DFT results

When ordered Hf0.5Zr0.5N (110) (P4/mmm) (4.5 Å thick film) is calculated with PW91, the mean density of states in a window of roughly ±0.2 eV centred on EF is 0.496 states/eV per atom.

We ran PBEsol on the (100) surface of ThPd2Si2 (I4/mmm) (6.3 Å film) and found that its mean density of states in a window of roughly ±0.2 eV centred on EF is 0.617 states/eV per atom.

We ran r²SCAN on Fe3Co (010) (Immm) (4.0 Å thick film) and found that its mean density of states in a window of roughly ±0.2 eV centred on EF is 0.713 states/eV per atom, its spin polarisation of the electronic states near the Fermi level is -68.70 % and its maximum atom-resolved spin moment is 2.904 μ_B.

We ran PBE on InNbSi2 (11-20) (R3m) (6.9 Å thick film) and found that its mean density of states in a window of roughly ±0.2 eV centred on EF is 0.490 states/eV per atom.

We ran PBEsol on a (110) thin film of PdIn (ca. 14 Å thick, outermost indium exchanged for magnesium) and found that its mean density of states in a window of roughly ±0.2 eV centred on EF is 0.390 states/eV per atom.

We ran PBEsol on orthorhombic molybdenum digermanide (001) (8.5 Å thick film) and found that its mean density of states in a window of roughly ±0.2 eV centred on EF is 0.488 states/eV per atom.

When the (001) surface of TiRuSi (Pnma) (3.6 Å film) is calculated with r²SCAN, the mean density of states in a window of roughly ±0.2 eV centred on EF is 0.909 states/eV per atom.

When L12 PtAu3 (111) (4.7 Å thick film) is calculated with r²SCAN (remark: doubtful: the k-mesh, or the interpolation on it, may be too coarse), the mean density of states in a window of roughly ±0.2 eV centred on EF is 0.487 states/eV per atom.

We ran PBEsol on RuCuAl4 (100) (I422) (8.9 Å thick film) and found that its mean density of states in a window of roughly ±0.2 eV centred on EF is 0.571 states/eV per atom.

When the (101) surface of SrCu2As2 (I4/mmm) (3.9 Å film) is calculated with PBEsol, the mean density of states in a window of roughly ±0.2 eV centred on EF is 0.342 states/eV per atom.

We ran PW91 on ordered Hf0.5Zr0.5 (11-20) (P-6m2) (6.3 Å thick film) (remark: doubtful) and found that its mean density of states in a window of roughly ±0.2 eV centred on EF is 1.102 states/eV per atom.

When ε-Ag3Sn (100) (Pmmn) (7.1 Å thick film) is calculated with PBEsol (remark: doubtful: the k-mesh, or the interpolation on it, may be too coarse), the mean density of states in a window of roughly ±0.2 eV centred on EF is 0.304 states/eV per atom.

We ran SCAN on bcc indium and found that its mean density of states in a window of roughly ±0.2 eV centred on EF is 0.453 states/eV per atom and its mean Fermi velocity ⟨vF⟩ is 15.22 10⁵ m/s.

We ran r2SCAN+D3(BJ) on MgIn2 (010) (C2/m) (4.3 Å thick film) and found that its mean density of states in a window of roughly ±0.2 eV centred on EF is 0.676 states/eV per atom.

When corundum-type titanium(III) oxide is calculated with PBEsol (remark: doubtful), the mean density of states in a window of roughly ±0.2 eV centred on EF is 0.426 states/eV per atom.

When MnCoNi2B2 (110) (Fmm2) (7.2 Å thick film) is calculated with PW91, the mean density of states in a window of roughly ±0.2 eV centred on EF is 0.721 states/eV per atom, the spin polarisation of the electronic states near the Fermi level is -10.46 % and the maximum atom-resolved spin moment is 3.468 μ_B.

We ran PBE on tetragonal cesium superoxide (001) (7.1 Å thick film) and found that its mean density of states in a window of roughly ±0.2 eV centred on EF is 2.294 states/eV per atom.

We ran PBE on IrNiGe2 (100) (Pmn21) (5.4 Å thick film) and found that its mean density of states in a window of roughly ±0.2 eV centred on EF is 0.507 states/eV per atom.

We ran PBEsol on a (111) film of Cu (about 10 Å thick, with In for the outermost Cu) and found that its mean density of states in a window of roughly ±0.2 eV centred on EF is 0.293 states/eV per atom.

We ran PBE on YFe2Si2 (100) (I4/mmm) (5.9 Å thick film) (remark: doubtful) and found that its mean density of states in a window of roughly ±0.2 eV centred on EF is 1.177 states/eV per atom.

When ZrWN2 (11-20) (P-6m2) (3.6 Å thick film) is calculated with PBE, the mean density of states in a window of roughly ±0.2 eV centred on EF is 0.530 states/eV per atom.

We ran PBE on Li2RhGa (110) (F-43m) (6.3 Å thick film) (remark: doubtful) and found that its mean density of states in a window of roughly ±0.2 eV centred on EF is 0.221 states/eV per atom.

We ran PBEsol on titanium monosilicide (TiSi) (Cmmm) and found that its mean density of states in a window of roughly ±0.2 eV centred on EF is 0.600 states/eV per atom.

We ran PBE on Ga2CO (11-20) (P3m1) (5.0 Å thick film) (remark: doubtful) and found that its mean density of states in a window of roughly ±0.2 eV centred on EF is 0.176 states/eV per atom.

When L21 TiFe2Sn is calculated with PBEsol (remark: doubtful), the mean density of states in a window of roughly ±0.2 eV centred on EF is 0.132 states/eV per atom.

When PdRu3 (111) (Pm-3m) (17.5 Å thick film) is calculated with r2SCAN+rVV10, the mean density of states in a window of roughly ±0.2 eV centred on EF is 1.180 states/eV per atom.

We ran PBE on Ni2Cu5 (C2/m) and found that its mean density of states in a window of roughly ±0.2 eV centred on EF is 0.589 states/eV per atom.

We ran PBEsol on a (101) thin film of PdZn (ca. 9 Å thick, outermost zinc exchanged for mercury) and found that its mean density of states in a window of roughly ±0.2 eV centred on EF is 0.289 states/eV per atom.

We ran PBE on AuIn2 (100) (P4/nmm) (8.9 Å thick film) and found that its mean density of states in a window of roughly ±0.2 eV centred on EF is 0.437 states/eV per atom.

We ran PBEsol on FeNiB2 (010) (Pmc21) (3.9 Å thick film) and found that its mean density of states in a window of roughly ±0.2 eV centred on EF is 0.526 states/eV per atom, its spin polarisation of the electronic states near the Fermi level is -35.62 % and its maximum atom-resolved spin moment is 1.756 μ_B.

We ran BLYP on W3Ag (111) (Pm-3m) (6.9 Å thick film) and found that its mean density of states in a window of roughly ±0.2 eV centred on EF is 1.260 states/eV per atom.

We ran PBEsol on tetragonal Ba122 (100) (7.8 Å thick film) and found that its mean density of states in a window of roughly ±0.2 eV centred on EF is 0.776 states/eV per atom, its spin polarisation of the electronic states near the Fermi level is -40.33 % and its maximum atom-resolved spin moment is 1.761 μ_B.